{"compound": "monoclinic aluminium tantalate (AlTaO4)", "space_group": "No. 7", "method": "PBE", "remark": "doubtful: it includes the strain energy of another functional's geometry", "energy relative to the Pnc2 structure [meV/atom]": 14.77}